DFT results

HfO2, polar orthorhombic phase (Pca21), film orientation (011), biaxial strain ε = +3%; DFT-r2SCAN (remark: not checked against measurements); mean static permittivity (at fixed strain) 26.8; static permittivity normal to the film (at fixed strain) 25.6; mean optical permittivity 4.67; static permittivity along the long axis a (at fixed strain) 20.7; static permittivity along b (at fixed strain) 29.4; static permittivity along the polar axis c (at fixed strain) 30.3
Hf0.5Zr0.5O2:Y (6.25 cat%) in the monoclinic P21/c phase with compensating V_O on 1.56% of sites, εxx = εyy = +3% referred to the polar phase's (111) plane, this phase's own lowest-energy orientation, one SQS realization, Hf15Zr15Y2O63; DFT (LDA) (remark: not checked against measurements); mean static permittivity (at fixed strain) 19.3; static permittivity normal to the film (at fixed strain, with its long axis at about 55° to the film's normal, its twofold axis at about 55° to the film's normal and the normal within its obtuse angle) 19.2; mean optical permittivity 5.17; lowest principal static permittivity (at fixed strain) 16.2; middle principal static permittivity (at fixed strain) 20.3; highest principal static permittivity (at fixed strain) 21.4
Hf0.5Zr0.5O2:Lu (18.8 cat%) in the monoclinic P21/c phase with compensating V_O on 4.69% of sites, fully relaxed, single Hf13Zr13Lu6O61 SQS; r2SCAN+rVV10 (remark: the monoclinic phase is strongly distorted); mean static permittivity (at fixed strain) 17.8; lowest principal static permittivity (at fixed strain) 15.8; middle principal static permittivity (at fixed strain) 18.0; highest principal static permittivity (at fixed strain) 19.7
HfO2:Be (3.12 cat%) in the monoclinic P21/c phase with compensating V_O on 1.56% of sites, εxx = εyy = 0% referred to the polar phase's (001) plane, this phase's own lowest-energy orientation, one SQS realization, Hf31BeO63; DFT-PBEsol (remark: not checked against measurements); mean static permittivity (at fixed strain) 18.0; static permittivity normal to the film (at fixed strain, with its long axis along the film's normal and its twofold axis in the film's plane) 15.1; mean optical permittivity 4.89; lowest principal static permittivity (at fixed strain) 14.9; middle principal static permittivity (at fixed strain) 19.5; highest principal static permittivity (at fixed strain) 19.8
monoclinic (P21/c) Hf0.5Zr0.5O2 with Y on 6.25% of the cation sites, Ga on 6.25% of the cation sites and compensating vacancies on 3.12% of the O sites, stress-free, one quasi-random Hf14Zr14Y2Ga2O62 cell; DFT-r2SCAN; mean static permittivity (at fixed strain) 19.1; lowest principal static permittivity (at fixed strain) 16.2; middle principal static permittivity (at fixed strain) 20.3; highest principal static permittivity (at fixed strain) 20.8
polar orthorhombic (Pca21) HfO2 with Y on 6.25% of the cation sites, Gd on 6.25% of the cation sites and compensating vacancies on 3.12% of the O sites, stress-free, one quasi-random Hf28Y2Gd2O62 cell; DFT (LDA); mean static permittivity (at fixed strain) 22.8; static permittivity along the long axis a (at fixed strain) 19.9; static permittivity along b (at fixed strain) 22.9; static permittivity along the polar axis c (at fixed strain) 25.7
perovskite CaTiO3 with 1 Ga for Ti and 1 Nb for Ti in 8 formula units, lowest arrangement found, stress-free, space group P1, pseudocubic axes a ≤ b ≤ c, single domain at 0 K and fixed strain; DFT-PBEsol (remark: the same calculation in r2SCAN+rVV10 missed its lab check; functionals disagree on how polar it is; the cell is polar, so this may be a frozen ferroelectric's response; r2SCAN+rVV10 overestimates undoped CaTiO3's permittivity); mean static permittivity 180; static permittivity along a 114; static permittivity along b 318; static permittivity along c 107
monoclinic P21/c phase of Hf0.5Zr0.5O2 with 6.25 cat.% Si and an uncompensated O-vacancy site fraction of 1.56%, fully relaxed, single Hf15Zr15Si2O63 SQS; DFT-r2SCAN (remark: not checked against measurements); mean static permittivity (at fixed strain) 18.8; mean optical permittivity 4.71; lowest principal static permittivity (at fixed strain) 15.9; middle principal static permittivity (at fixed strain) 19.0; highest principal static permittivity (at fixed strain) 21.4
tetragonal (P42/nmc) Hf0.5Zr0.5O2 with Y on 6.25% of the cation sites, Gd on 6.25% of the cation sites and compensating vacancies on 3.12% of the O sites, stress-free, one quasi-random Hf14Zr14Y2Gd2O62 cell; DFT (LDA) (remark: the same calculation in r2SCAN+rVV10 missed its lab check; the tetragonal cell is distorted, and is tetragonal only on average; nearer to cubic than to tetragonal); mean static permittivity (at fixed strain) 28.0; lowest principal static permittivity (at fixed strain) 25.4; middle principal static permittivity (at fixed strain) 28.6; highest principal static permittivity (at fixed strain) 30.0
P21/c Hf0.5Zr0.5O2 co-doped with 6.25% Al and 3.12% Si on the cation sublattice, charge-compensated by vacancies on 1.56% of O sites, fully relaxed, single Zr15Hf14Al2SiO63 SQS; DFT-HSE06; mean static permittivity (at fixed strain) 17.6; lowest principal static permittivity (at fixed strain) 15.3; middle principal static permittivity (at fixed strain) 17.9; highest principal static permittivity (at fixed strain) 19.7
ZrO2:Sr (6.25 cat%) in the monoclinic P21/c phase with compensating V_O on 3.12% of sites, εxx = εyy = +2% referred to the polar phase's (001) plane, this phase's own lowest-energy orientation, one SQS realization, Zr30Sr2O62; DFT (LDA) (remark: not checked against measurements); mean static permittivity (at fixed strain) 19.9; static permittivity normal to the film (at fixed strain, with its long axis in the film's plane and its twofold axis in the film's plane) 22.4; mean optical permittivity 5.14; lowest principal static permittivity (at fixed strain) 17.5; middle principal static permittivity (at fixed strain) 19.8; highest principal static permittivity (at fixed strain) 22.5
Ba-doped SrTiO3 perovskite (1 Ba replacing Sr per 4 f.u.), (111) film at 0% biaxial strain, space group Pm, pseudocubic axes a ≤ b ≤ c, single domain at 0 K and fixed strain; DFT (LDA) (remark: the same calculation in r2SCAN+rVV10 missed its lab check; a very soft mode makes the permittivity uncertain normal to the film; for one orientation of the dopants; the cell is polar, so this may be a frozen ferroelectric's response; its symmetry isn't settled; omits the quantum motion that keeps real SrTiO3 non-polar); mean static permittivity 443; static permittivity normal to the film 493; static permittivity along a 600; static permittivity along b 362; static permittivity along c 362
HfO2:Ba (3.12 cat%) in the monoclinic P21/c phase with compensating V_O on 1.56% of sites, εxx = εyy = -1% referred to the polar phase's (111) plane, this phase's own lowest-energy orientation, one SQS realization, Hf31BaO63; DFT-r2SCAN (remark: not checked against measurements); mean static permittivity (at fixed strain) 22.1; static permittivity normal to the film (at fixed strain, with its long axis at about 55° to the film's normal, its twofold axis at about 55° to the film's normal and the normal within its acute angle) 20.0; mean optical permittivity 4.51; lowest principal static permittivity (at fixed strain) 15.7; middle principal static permittivity (at fixed strain) 21.5; highest principal static permittivity (at fixed strain) 29.1
polar orthorhombic (Pca21) ZrO2 with La on 6.25% of the cation sites, Ce on 3.12% of the cation sites and compensating vacancies on 1.56% of the O sites, stress-free, one quasi-random Zr29La2CeO63 cell; r2SCAN+rVV10; mean static permittivity (at fixed strain) 27.2; static permittivity along the long axis a (at fixed strain) 22.8; static permittivity along b (at fixed strain) 28.1; static permittivity along the polar axis c (at fixed strain) 30.8
tetragonal (P42/nmc) Hf0.5Zr0.5O2 co-doped with Al on 3.12% and Ga on 3.12% of the cation sites, with compensating vacancies on 1.56% of the O sites, fully relaxed, single Hf15Zr15AlGaO63 SQS; DFT-PBEsol (remark: the same calculation in r2SCAN+rVV10 missed its lab check; the tetragonal cell is distorted, and is tetragonal only on average; the cell is held, and may deform if free; linear only in small fields); mean static permittivity (at fixed strain) 37.7; lowest principal static permittivity (at fixed strain) 20.8; middle principal static permittivity (at fixed strain) 44.8; highest principal static permittivity (at fixed strain) 47.5
t-phase ZrO2 (P42/nmc) with 12.5% Sc (cation-site basis) and 3.12% compensating O vacancies (O-site basis), fully relaxed, single Zr28Sc4O62 SQS; DFT (LDA) (remark: the same calculation in r2SCAN+rVV10 missed its lab check); mean static permittivity (at fixed strain) 35.0; lowest principal static permittivity (at fixed strain) 23.1; middle principal static permittivity (at fixed strain) 40.2; highest principal static permittivity (at fixed strain) 41.7
Hf0.5Zr0.5O2:Gd (6.25 cat%) in the monoclinic P21/c phase with compensating V_O on 1.56% of sites, fully relaxed, single Hf15Zr15Gd2O63 SQS; DFT-PBEsol; mean static permittivity (at fixed strain) 19.1; lowest principal static permittivity (at fixed strain) 16.2; middle principal static permittivity (at fixed strain) 19.7; highest principal static permittivity (at fixed strain) 21.5
monoclinic (P21/c) ZrO2 with Ce on 6.25% of the cation sites, clamped to the polar phase's (001) plane at -2% biaxial strain, in its own lowest orientation, one quasi-random Zr30Ce2O64 cell; DFT-PBEsol (remark: not checked against measurements); mean static permittivity (at fixed strain) 20.5; static permittivity normal to the film (at fixed strain, with its long axis along the film's normal and its twofold axis in the film's plane) 17.4; mean optical permittivity 5.47; lowest principal static permittivity (at fixed strain) 17.2; middle principal static permittivity (at fixed strain) 21.4; highest principal static permittivity (at fixed strain) 22.7
polar orthorhombic (Pca21) Hf0.5Zr0.5O2, (011) film at 0% biaxial strain, one quasi-random Hf16Zr16O64 cell; r2SCAN+rVV10 (remark: not checked against measurements); mean static permittivity (at fixed strain) 22.9; static permittivity normal to the film (at fixed strain) 24.3; mean optical permittivity 4.90; static permittivity along the long axis a (at fixed strain) 20.1; static permittivity along b (at fixed strain) 24.8; static permittivity along the polar axis c (at fixed strain) 23.8
Ge-doped polar orthorhombic ZrO2 (Pca2₁) with Ge on 9.38% of cation sites, fully relaxed, single Zr29Ge3O64 SQS; DFT-HSE06 (remark: the polar phase is strongly distorted); mean static permittivity (at fixed strain) 31.8; static permittivity along the long axis a (at fixed strain) 20.1; static permittivity along b (at fixed strain) 34.1; static permittivity along the polar axis c (at fixed strain) 41.1
tetragonal (P42/nmc) Hf0.5Zr0.5O2 with Ti on 9.38% of the cation sites, stress-free, one quasi-random Zr15Hf14Ti3O64 cell; r2SCAN+rVV10 (remark: this method missed its lab check; the tetragonal cell is distorted, and is tetragonal only on average); mean static permittivity (at fixed strain) 44.8; lowest principal static permittivity (at fixed strain) 18.2; middle principal static permittivity (at fixed strain) 50.8; highest principal static permittivity (at fixed strain) 65.6
perovskite-structured GdScO3, (001) film coherently strained by -2% in plane, P21/m, pseudocubic frame with a ≤ b, monodomain at 0 K and fixed strain; DFT (LDA) (remark: not checked against measurements); mean static permittivity 24.2; static permittivity normal to the film 26.8; static permittivity along a 20.0; static permittivity along b 25.9; static permittivity along c 26.7
rutile modification of TiO2, (111) film clamped to the lattice of WO2, space group C2/c, the ideal rutile cell's axes a ≤ b, single domain at 0 K and fixed strain; DFT (LDA) (remark: the same calculation in r2SCAN+rVV10 missed its lab check; undoped rutile TiO2 comes out much too soft); mean static permittivity 84.4; static permittivity normal to the film 89.5; static permittivity along a 62.6; static permittivity along b 62.6; static permittivity along c 128
t-phase Hf0.75Zr0.25O2 (P42/nmc) with 12.5% Al (cation-site basis) and 3.12% compensating O vacancies (O-site basis), fully relaxed, single Hf21Zr7Al4O62 SQS; DFT (LDA) (remark: the same calculation in r2SCAN+rVV10 missed its lab check; the tetragonal cell is distorted, and is tetragonal only on average); mean static permittivity (at fixed strain) 29.4; lowest principal static permittivity (at fixed strain) 18.9; middle principal static permittivity (at fixed strain) 26.1; highest principal static permittivity (at fixed strain) 43.3